Relaxed structures from a DFT study of these cases:
- H2 adsorbed on Cu2O(100) with 5.6 bridging OH per nm² (a model of copper's native oxide), carrying the product of O-H* + MoO2Br2 → O-MoO2Br* + HBr
- the reaction MoO2Br* + H2 → MoHO2* + HBr on Cu2O(100) with 5.6 bridging OH per nm² (a model of copper's native oxide), carrying the product of O-H* + MoO2Br2 → O-MoO2Br* + HBr
- the reaction MoO2Br* + H2 → MoHOBr(OH)* on Cu2O(100) with 5.6 bridging OH per nm² (a model of copper's native oxide), carrying the product of O-H* + MoO2Br2 → O-MoO2Br* + HBr

They can include metastable forms and reference structures, such as a clean host or a free molecule. Learned potentials proposed many of the starting structures, and made any amorphous part.

A slab (BrCu64H17MoO42), relaxed in r2SCAN+rVV10 with the first 56 atoms held:
125
Lattice="11.9648 0 0 0 11.9648 0 0 0 27.5" pbc="T T F"
H 2.984 0.804 6.008
H 8.967 0.816 6.012
H 5.975 3.802 6.002
H 11.955 3.81 6.005
H 2.991 6.791 6.003
H 8.97 6.787 6
H -0.001 9.783 6.015
H 5.982 9.79 6.003
O 5.976 2.989 6.521
O 11.957 2.994 6.521
O 2.989 5.976 6.522
O 8.971 5.975 6.521
O 5.98 8.975 6.521
O 11.962 8.967 6.53
O 2.984 11.954 6.526
O 8.966 11.963 6.525
Cu 1.565 0.014 7.71
Cu 4.402 0.014 7.711
Cu 7.549 0.019 7.712
Cu 10.384 0.017 7.71
Cu 1.411 3.013 7.706
Cu 4.558 3.011 7.706
Cu 7.394 3.013 7.707
Cu 10.54 3.014 7.707
Cu 1.57 6.001 7.706
Cu 4.406 5.999 7.708
Cu 7.552 5.999 7.706
Cu 10.388 6.001 7.708
Cu 1.416 8.988 7.714
Cu 4.563 8.997 7.706
Cu 7.397 8.995 7.708
Cu 10.542 8.988 7.713
O 5.975 0.001 8.656
O 2.984 2.988 8.651
O 8.967 2.99 8.653
O 5.98 5.982 8.652
O 11.962 5.983 8.652
O 2.992 8.972 8.655
O 8.968 8.971 8.656
O 11.957 11.963 8.655
Cu 2.983 1.487 9.714
Cu 5.978 1.505 9.71
Cu 8.969 1.488 9.714
Cu 11.958 1.503 9.708
Cu 2.985 4.491 9.708
Cu 5.98 4.481 9.716
Cu 8.97 4.493 9.71
Cu 11.96 4.482 9.714
Cu 2.989 7.469 9.715
Cu 5.978 7.486 9.708
Cu 8.969 7.469 9.718
Cu 11.961 7.485 9.71
Cu 2.986 10.476 9.71
Cu 5.977 10.464 9.718
Cu 8.969 10.476 9.71
Cu 11.958 10.46 9.715
O 6.009 2.99 10.788
O 11.941 2.99 10.785
O 2.981 5.977 10.791
O 8.96 5.979 10.793
O 0.003 8.97 10.795
O 5.994 8.97 10.79
O 2.968 11.962 10.792
O 8.96 11.961 10.789
Cu 1.477 2.978 11.846
Cu 4.51 2.979 11.844
Cu 4.458 0.007 11.872
Cu 7.468 0.012 11.861
Cu 7.485 2.985 11.882
Cu 10.464 2.988 11.878
Cu 1.485 5.989 11.865
Cu 4.468 5.966 11.874
Cu 7.473 5.964 11.873
Cu 10.448 5.989 11.873
Cu 1.513 8.969 11.854
Cu 4.514 8.971 11.874
Cu 7.462 8.965 11.891
Cu 10.479 8.965 11.877
Cu 10.443 11.942 11.872
Cu 1.47 11.951 11.864
O 2.999 2.971 12.877
O 5.975 5.974 12.937
O 11.949 5.992 12.929
O 3.015 8.994 12.922
O 8.971 8.96 12.934
O 11.937 11.937 12.936
O 5.97 11.959 12.924
O 8.977 2.987 12.955
Cu 5.906 7.591 13.82
Cu 5.988 10.321 13.776
Cu 2.894 10.593 13.849
Cu 2.932 1.44 13.879
Cu 8.95 1.411 13.894
Cu 5.943 1.561 13.883
Cu 11.931 1.556 13.869
Cu 5.951 4.404 13.888
Cu 11.943 4.411 13.867
Cu 2.942 4.518 13.851
Cu 8.945 4.559 13.9
Cu 2.942 7.405 13.872
Cu 8.939 7.394 13.887
Cu 0.092 7.551 13.893
Cu 0.095 10.376 13.896
Cu 8.933 10.532 13.874
O 2.744 0.038 15.041
O 11.873 2.985 15.039
O 2.78 5.938 15
O 5.854 2.981 15.058
O 8.842 5.983 15.068
O 0.166 8.962 15.074
O 5.898 8.973 15.057
O 8.85 11.944 15.056
H 1.022 8.956 15.531
H 0.692 2.977 15.602
H 9.612 11.93 15.647
H 6.611 2.972 15.656
H 3.448 5.938 15.695
H 9.6 5.997 15.665
H 3.433 11.957 15.722
O 3.139 8.803 15.974
Mo 4.723 9.271 16.444
H 8.618 9.343 16.5
O 4.709 10.911 16.891
H 8.624 8.84 17.05
Br 5.418 7.861 18.277

A slab (BrCu64H15MoO42), relaxed in r2SCAN+rVV10 with the first 56 atoms held:
123
Lattice="11.9648 0 0 0 11.9648 0 0 0 27.5" pbc="T T F"
H 2.984 0.804 6.008
H 8.967 0.816 6.012
H 5.975 3.802 6.002
H 11.955 3.81 6.005
H 2.991 6.791 6.003
H 8.97 6.787 6
H -0.001 9.783 6.015
H 5.982 9.79 6.003
O 5.976 2.989 6.521
O 11.957 2.994 6.521
O 2.989 5.976 6.522
O 8.971 5.975 6.521
O 5.98 8.975 6.521
O 11.962 8.967 6.53
O 2.984 11.954 6.526
O 8.966 11.963 6.525
Cu 1.565 0.014 7.71
Cu 4.402 0.014 7.711
Cu 7.549 0.019 7.712
Cu 10.384 0.017 7.71
Cu 1.411 3.013 7.706
Cu 4.558 3.011 7.706
Cu 7.394 3.013 7.707
Cu 10.54 3.014 7.707
Cu 1.57 6.001 7.706
Cu 4.406 5.999 7.708
Cu 7.552 5.999 7.706
Cu 10.388 6.001 7.708
Cu 1.416 8.988 7.714
Cu 4.563 8.997 7.706
Cu 7.397 8.995 7.708
Cu 10.542 8.988 7.713
O 5.975 0.001 8.656
O 2.984 2.988 8.651
O 8.967 2.99 8.653
O 5.98 5.982 8.652
O 11.962 5.983 8.652
O 2.992 8.972 8.655
O 8.968 8.971 8.656
O 11.957 11.963 8.655
Cu 2.983 1.487 9.714
Cu 5.978 1.505 9.71
Cu 8.969 1.488 9.714
Cu 11.958 1.503 9.708
Cu 2.985 4.491 9.708
Cu 5.98 4.481 9.716
Cu 8.97 4.493 9.71
Cu 11.96 4.482 9.714
Cu 2.989 7.469 9.715
Cu 5.978 7.486 9.708
Cu 8.969 7.469 9.718
Cu 11.961 7.485 9.71
Cu 2.986 10.476 9.71
Cu 5.977 10.464 9.718
Cu 8.969 10.476 9.71
Cu 11.958 10.46 9.715
O 6.009 2.991 10.787
O 11.941 2.99 10.785
O 2.983 5.977 10.791
O 8.959 5.979 10.793
O 0.007 8.969 10.795
O 5.996 8.97 10.79
O 2.965 11.962 10.792
O 8.957 11.961 10.789
Cu 1.476 2.979 11.845
Cu 4.51 2.978 11.843
Cu 4.455 0.006 11.871
Cu 7.465 0.011 11.859
Cu 7.485 2.985 11.882
Cu 10.464 2.984 11.877
Cu 1.487 5.987 11.864
Cu 4.469 5.967 11.875
Cu 7.473 5.963 11.874
Cu 10.449 5.988 11.869
Cu 1.517 8.967 11.854
Cu 4.518 8.968 11.877
Cu 7.465 8.965 11.89
Cu 10.484 8.961 11.879
Cu 1.466 11.948 11.864
Cu 10.44 11.941 11.873
O 2.998 2.97 12.876
O 5.975 5.977 12.939
O 11.95 5.99 12.927
O 3.02 8.989 12.924
O 8.975 8.955 12.934
O 11.934 11.932 12.937
O 5.966 11.957 12.923
O 8.976 2.981 12.954
Cu 5.92 7.589 13.83
Cu 6.001 10.318 13.774
Cu 2.894 10.59 13.847
Cu 2.93 1.438 13.877
Cu 8.931 1.404 13.889
Cu 5.944 1.56 13.881
Cu 11.932 1.552 13.868
Cu 5.951 4.405 13.888
Cu 11.939 4.409 13.864
Cu 2.94 4.515 13.851
Cu 8.958 4.555 13.896
Cu 2.939 7.403 13.878
Cu 8.951 7.394 13.893
Cu 0.095 7.549 13.892
Cu 0.099 10.372 13.897
Cu 8.914 10.521 13.882
O 2.742 0.035 15.037
O 11.87 2.982 15.036
O 2.772 5.933 15.003
O 5.855 2.981 15.056
O 8.869 5.979 15.068
O 0.171 8.958 15.077
O 5.919 8.973 15.064
O 8.819 11.94 15.053
H 1.026 8.951 15.533
H 0.689 2.977 15.6
H 6.611 2.971 15.655
H 3.439 5.933 15.698
H 9.636 5.987 15.654
H 9.575 11.928 15.653
H 3.431 11.953 15.718
O 3.159 8.784 15.975
Mo 4.737 9.273 16.445
O 4.706 10.918 16.878
Br 5.447 7.893 18.294

A slab (BrCu64H17MoO42), relaxed in r2SCAN+rVV10 with the first 56 atoms held:
125
Lattice="11.9648 0 0 0 11.9648 0 0 0 27.5" pbc="T T F"
H 2.984 0.804 6.008
H 8.967 0.816 6.012
H 5.975 3.802 6.002
H 11.955 3.81 6.005
H 2.991 6.791 6.003
H 8.97 6.787 6
H -0.001 9.783 6.015
H 5.982 9.79 6.003
O 5.976 2.989 6.521
O 11.957 2.994 6.521
O 2.989 5.976 6.522
O 8.971 5.975 6.521
O 5.98 8.975 6.521
O 11.962 8.967 6.53
O 2.984 11.954 6.526
O 8.966 11.963 6.525
Cu 1.565 0.014 7.71
Cu 4.402 0.014 7.711
Cu 7.549 0.019 7.712
Cu 10.384 0.017 7.71
Cu 1.411 3.013 7.706
Cu 4.558 3.011 7.706
Cu 7.394 3.013 7.707
Cu 10.54 3.014 7.707
Cu 1.57 6.001 7.706
Cu 4.406 5.999 7.708
Cu 7.552 5.999 7.706
Cu 10.388 6.001 7.708
Cu 1.416 8.988 7.714
Cu 4.563 8.997 7.706
Cu 7.397 8.995 7.708
Cu 10.542 8.988 7.713
O 5.975 0.001 8.656
O 2.984 2.988 8.651
O 8.967 2.99 8.653
O 5.98 5.982 8.652
O 11.962 5.983 8.652
O 2.992 8.972 8.655
O 8.968 8.971 8.656
O 11.957 11.963 8.655
Cu 2.983 1.487 9.714
Cu 5.978 1.505 9.71
Cu 8.969 1.488 9.714
Cu 11.958 1.503 9.708
Cu 2.985 4.491 9.708
Cu 5.98 4.481 9.716
Cu 8.97 4.493 9.71
Cu 11.96 4.482 9.714
Cu 2.989 7.469 9.715
Cu 5.978 7.486 9.708
Cu 8.969 7.469 9.718
Cu 11.961 7.485 9.71
Cu 2.986 10.476 9.71
Cu 5.977 10.464 9.718
Cu 8.969 10.476 9.71
Cu 11.958 10.46 9.715
O 5.975 2.992 10.797
O 11.961 2.99 10.794
O 2.997 5.978 10.79
O 8.969 5.978 10.791
O 5.99 8.972 10.783
O 11.952 8.97 10.793
O 2.941 11.961 10.786
O 8.989 11.959 10.791
Cu 4.444 0.08 11.833
Cu 4.494 8.963 11.843
Cu 7.493 0.056 11.852
Cu 1.483 2.999 11.884
Cu 4.482 2.998 11.877
Cu 7.465 2.963 11.88
Cu 10.472 2.955 11.876
Cu 4.486 5.936 11.872
Cu 7.482 5.915 11.866
Cu 1.503 5.97 11.863
Cu 10.462 5.967 11.863
Cu 1.487 8.956 11.857
Cu 7.47 8.984 11.866
Cu 10.462 8.959 11.869
Cu 1.457 11.958 11.867
Cu 10.462 11.952 11.887
O 5.964 0.141 12.861
O 8.97 2.891 12.941
O 2.987 3.002 12.95
O 5.99 5.893 12.933
O 0 5.965 12.919
O 3.001 8.952 12.902
O 8.961 8.971 12.932
O 11.948 11.955 12.964
Cu 5.894 10.442 13.637
Cu 6.058 7.51 13.799
Cu 2.881 10.52 13.847
Cu 9.004 1.338 13.925
Cu 2.907 1.436 13.903
Cu 5.92 1.625 13.934
Cu 11.949 1.57 13.901
Cu 11.934 4.401 13.881
Cu 8.969 4.476 13.865
Cu 2.993 4.565 13.917
Cu 2.954 7.397 13.874
Cu 8.948 7.381 13.856
Cu 11.959 7.528 13.88
Cu 11.961 10.37 13.894
Cu 9.045 10.537 13.88
Cu 5.931 4.373 13.958
O 6.001 9.035 14.808
O 8.877 5.931 14.991
O 2.679 11.943 14.998
O 11.86 2.993 15.076
O 2.888 5.998 15.065
O 11.889 8.944 15.064
O 5.789 2.985 15.164
O 9.037 11.897 15.167
H 9.604 5.942 15.624
H 0.698 8.939 15.641
H 9.884 11.902 15.634
H 0.671 3.004 15.651
H 3.645 6.076 15.667
H 3.288 11.848 15.743
H 6.518 2.983 15.795
H 7.757 11.427 16.119
Mo 5.784 9.699 16.544
O 6.86 11.202 16.487
O 4.24 10.27 16.89
Br 5.523 7.196 17.056
H 6.541 9.351 18.025
